Simulation summary

Crystal & System & Method & Remark & Decades of uptake selectivity, TiN(100) over Si3N4, at 150 °C & Decades of uptake selectivity, TiN(100) over Si3N4, at 250 °C & Decades of uptake selectivity, TiN(100) over Si3N4, at 350 °C \\
\hline
bare TiN(100) compared with a-Si3N4 terminated by 4.3 NH2 and 4.3 NH groups per nm² & initial uptake of (cyclopentadienyl)tris(dimethylamido)zirconium with no inhibitor, p_precursor = 10 Pa & transition-state theory on optB88-vdW//r²SCAN+rVV10 (no better than guessing on published processes) & r2SCAN+rVV10 missed its lab check on sticking probabilities; first steps on ideal surfaces, not a film's selectivity; one patch of a glass that a learned potential made; the slab has a lower form; this approach missed its lab check on selectivity; uptake on TiN(100) may be too high & 0.2 & 1.3 & 1.2 \\